Calculated properties

Ti4S7Te (R3m) was studied in hybrid DFT (HSE06), where its V/N equals 20.6 Å^3/atom.